Simulation summary

At the HSE06 ΔSCF on r2SCAN+rVV10 geometries level, a C atom (in C4H12NO3Si; bonded to 3 H and Si; one of 2 alike) of the adsorbed product of the step O-SiMe2(NMe2)* + O3 → O-SiMe2(NMeCH2-OOOH)* (earlier: SiMe2(NMe2)2 binds at O-H and loses NMe2 as HNMe2) on α-cristobalite SiO2(101) with 4.9 single silanols per nm² (coverage 0.61 per nm²) (remark: not checked against measurements; the product may have lower forms) shows a ΔE_b(C 1s) vs. C bound to 3 H and one Si in gaseous (CH3)2Si[N(CH3)2]2 of 0.24 eV.
At the CCSD(T) with measured sublimation enthalpies level, the reaction Ru(dmbd)(CO)3(g) + 15 O3(g) → Ru(s) + 9 CO2(g) + 5 H2(g) + 15 O2(g) (dmbd: 2,3-dimethylbutadiene) shows a ΔH_rxn(298 K) of -54.12 eV.
At the HISS + transition-state theory with r2SCAN prefactors level, hydrogen interstitial (H_i) in a-In-Ga-Zn-O with In:Ga:Zn = 3:2:1 (number of atoms: 174, sample index: 3) (remark: a learned potential made the glass; the activation energy is too high, to judge by measurements) shows an Arrhenius activation energy of the defect diffusivity (q = +1, 100–400 °C) of 1.55 eV and a common logarithm of the pre-exponential diffusion constant D₀ in cm² s⁻¹, charge state +1, 100 to 400 °C of -0.3.
At the r2SCAN+rVV10 with HSE06 band edges level, a Na(i) center in 2H-tungsten disulfide in P63/mmc, hexagonal (under the most favourable growth conditions for the dopant, Δμ_Na = -1.22 eV relative to the elemental phase) (remark: a lower state may be missing; not checked against measurements) shows an E_form at the VBM (q = +1) of 0.21 eV and a formation energy with the Fermi level at midgap of 1.00 eV.
At the DD-PBE0 on HSE06 geometries level, an O(i) center in 4H-silicon carbide in P63mc, hexagonal (4H polytype, charge -1, spin 1/2, about Cs symmetry, nucleus: Si with 4 C at 1.87 to 1.89 Å, 2.73 Å from the atom with the most spin, mean of 2 alike) (remark: this charge is never the stable one; probably depends on the cell's size) shows a Voronoi spin population of the atom of 0.053 electrons.
At the RPBE//rev-vdW-DF2 level, CCH2CH2CCCH2CHC/Ir(211) (remark: the same calculation in rev-vdW-DF2 missed its lab check) shows a ΔE_f [CH4(g)/H2(g) reference] of 8.65 eV.
At the r2SCAN+rVV10 level, an M-phase (P21/c) HfO2 (100) film with 7 layers of metal ions and vacuum on both sides (without adsorbed species) (remark: not checked against measurements) shows a ⟨d_bond⟩ in cation layer 1 from the higher-E_vac face of 2.074 angstrom, a ⟨d_bond⟩ in cation layer 2 from the higher-E_vac face of 2.121 angstrom, a ⟨d_bond⟩ in cation layer 3 from the higher-E_vac face of 2.126 angstrom, a ⟨d_bond⟩ in cation layer 4 from the higher-E_vac face of 2.126 angstrom, a ⟨d_bond⟩ in cation layer 5 from the higher-E_vac face of 2.123 angstrom and a ⟨d_bond⟩ in cation layer 6 from the higher-E_vac face of 2.140 angstrom.
According to r2SCAN meta-GGA, an O atom (of a hydroxyl; neighbours Ga at 1.98 Å (which has 5 O), In at 2.32 Å (5 O), In at 2.34 Å (5 O); H at 0.986 Å; 0.99 Å from the defect) at interstitial H (charge +1; as a hydroxyl; nearest metals Ga at 2.4 Å, In at 2.7 Å, In at 2.8 Å, Ga at 2.9 Å and Zn at 3.0 Å) in a-In–Ga–Zn–O with cation ratio In:Ga:Zn = 2:1:1 (remark: such values missed their lab check; a learned potential made the glass) has a ¹⁷O NMR quadrupolar coupling parameter C_Q of -4.86 MHz and an electric-field-gradient (EFG) asymmetry η of 0.58.
At the transition-state theory on PBEsol with r2SCAN+rVV10's prefactor level, a single Cu adatom at an A-type step on Cu(111) with Bi in every other edge site (remark: the same calculation in r2SCAN+rVV10 missed its lab check on barriers; the adatom is metastable, as it's lower once it enters or rearranges the surface; the added element's arrangement is assumed) shows a ledge-diffusion hop rate per path along the step bottom at 25 °C of 1.2e+08 s⁻¹, a ledge-diffusion hop rate per path along the step bottom at 100 °C of 9.1e+08 s⁻¹, a ledge-diffusion hop rate per path along the step bottom at 250 °C of 9.4e+09 s⁻¹ and a ledge-diffusion hop rate per path along the step bottom at 400 °C of 3.4e+10 s⁻¹.
At the LAK on r2SCAN geometries level, a Ga atom (bonded to 4 O; 3.99 Å from the defect) at an O vacancy holding two H (charge +2; as one H on metal and a hydroxyl; the missing O was bonded to 2 In, 1 Ga and 1 Zn; nearest metals Ga at 1.7 Å, Zn at 2.0 Å, In at 2.6 Å, In at 2.9 Å and Ga at 3.1 Å) in amorphous InGaZnO4 of low density (5.53 g/cm³) (remark: such values missed their lab check; a learned potential made the glass) shows a ⁷¹Ga quadrupole coupling constant (C_Q) of -18.0 MHz.
At the rev-vdW-DF2 level, the reaction Co(CO)3(NO)(g) + HCHO(g) → Co(s) + CO2(g) + 3 CO(g) + H2(g) + 1/2 N2(g) (remark: this method missed its lab check, putting depositions too far uphill) shows a ZPE-uncorrected reaction energy (electronic energies only) of 0.14 eV, a Gibbs reaction energy at 200 °C, all gases at 1 bar each of -2.28 eV, a Gibbs reaction energy at 300 °C, all gases at 1 bar each of -2.72 eV and a Gibbs reaction energy at 400 °C, all gases at 1 bar each of -3.16 eV.
At the PBEsol (partly with r2SCAN force constants) + T-matrix and Boltzmann transport level, a Sc(Si) center in beta-silicon nitride (charge state -1, free-carrier scattering neglected, defect concentration 1 × 10²⁰ cm⁻³, T = 300 K, RTA) (remark: the same calculation in r2SCAN missed its lab check on dopants that give free carriers; the defect's scattering is probably a little low; this method makes the pure crystal's conductivity far too high) shows a frequency at which the cumulative κ_L reaches 50% of its total of 3.0 THz and a phonon MFP Λ at κ_cum/κ_L = 50% of 240 nm.
At the HSE06 on r2SCAN geometries level, a Ga atom (bonded to 4 O; 3.72 Å from the defect) at interstitial H (charge -1; as H on metal; nearest metals Zn at 1.7 Å, Zn at 1.7 Å, Ga at 2.8 Å, Ga at 3.0 Å and Ga at 3.4 Å) in a-In–Ga–Zn–O with cation ratio In:Ga:Zn = 1:3:2 (remark: such values missed their lab check; a learned potential made the glass; usually not the lowest form at this charge) shows a ⁷¹Ga quadrupole coupling constant (C_Q) of -7.1 MHz.
At the PBE0-D3(BJ)//ωB97X-D3(BJ) level, the gas-phase dissociative electron attachment e⁻ + Ir(NH2)3 → Ir(NH2)2⁻ + NH2 (remark: not checked against measurements) shows a 0 K thermochemical threshold energy of 2.36 eV.
According to ωB97M-V/C-PCM//B3LYP-D4 with no outer waters and a literature proton hydration energy, [Cr(C6H5N3)(H2O)5]3+ = [Cr(C6H5N3)(OH)(H2O)4]2+ + H+ (aqueous) (ligand, in any protonation state: benzotriazole) (remark: the same calculation in ωB97M-V/SMD missed its lab check) has a dissociation constant (pKa, 25 °C) of -12.4.
At the r2SCAN molecular dynamics level, the recoil ejection of SiCl from the surface of Cl-substituted H:Si(100)-(2×1) (3.4 Cl/nm² replacing H, originally one H per dimer atom) (center-of-mass impulse on SiCl along the outward normal, with its Si atom 1.96 Å below the highest atom and 3 Si-Si bonds to the substrate, cell area 1.18 nm², T = 0 K) (remark: not checked against measurements) shows an est. post-escape outward K.E. of SiCl (recoil energy 10.13 eV) of 0.58 eV and an est. post-escape outward K.E. of SiCl (recoil energy 11.38 eV) of 3.09 eV.
At the PBE0-D3(BJ)//ωB97X-D3(BJ) level, gaseous RuF3 (name: ruthenium trifluoride) (remark: not checked against measurements) shows a vertical IE of 10.87 eV, a vertical electron affinity (VEA) of 2.38 eV, an adiabatic EA of 2.79 eV and an E(neutral) − E(anion) at the anion's equilibrium geometry of 3.74 eV.
At the B3LYP-D4/C-PCM level, the third transition state in the aqueous cleavage of the Si-N bond of Si(NH2)3-NHSi(NH2)3 (a cluster model of silicon nitride) by water (3 further explicit waters, in pure water, associative path; at this point: Si-N breaks) shows a Si–N distance to the leaving group of 2.481 angstrom and a magnitude of the imaginary frequency ν‡ of 122 cm^-1.
According to HSE06 hybrid DFT, HfO2:Ce (Pca2₁, Ce on 12.5% of cation sites) (zero external stress, random alloy modelled by one Hf28Ce4O64 SQS) (remark: not checked against measurements) has a bulk modulus (Voigt–Reuss–Hill average) of 213 GPa and a shear modulus (Voigt–Reuss–Hill average) of 107 GPa.
According to PBE0-D3(BJ)//ωB97X-D3(BJ), the reaction ZrCl4(g) + SiH4(g) → Zr(SiH3)Cl3(g) + HCl(g) (remark: not checked against measurements) has a H(products) − H(reactants) at 298 K of 189.6 kJ/mol.
According to rev-vdW-DF2, C2H6* → 2 CH3* on Mo(111) (remark: not checked against measurements) has a reaction energy at infinite separation of the adsorbed species of -0.37 eV.
At the rev-vdW-DF2 level, CH2CN on N/Ti-terminated TiN(100) shows a shortest adsorbate-to-substrate C–Ti bond distance of 2.38 angstrom, a shortest adsorbate-to-substrate N–Ti bond distance of 2.23 angstrom, a r(C–H) within the adsorbate of 1.10 angstrom, a carbon–carbon bond length in the adsorbate of 1.39 angstrom and a r(C–N) within the adsorbate of 1.19 angstrom.
At the rev-vdW-DF2 level, an adlayer of SiH3 on Si-terminated PtSi(011) (axes b < a < c) (1.58 nm² cell) (remark: not checked against measurements) shows an E_f per adsorbate at 7.6 nm⁻² (average, referenced to SiH4(g) and H2(g)) of -0.51 eV, an E_f per adsorbate at 8.9 nm⁻² (average, referenced to SiH4(g) and H2(g)) of -0.27 eV and an E_f per adsorbate at 10.1 nm⁻² (average, referenced to SiH4(g) and H2(g)) of -0.05 eV.
According to r2SCAN meta-GGA, hydrogen interstitial (H_i) in a-In-Ga-Zn-O with In:Ga:Zn = 3:1:1 (E_F at CBM, ½H2 as reference state, 168-atom structure no. 7) (remark: a learned potential made the glass; not checked against measurements) has a defect formation energy at the lowest-energy site, q = +1 of -1.60 eV and a formation energy at the most stable site in charge state -1 (hydride only at charge -1) of 1.05 eV.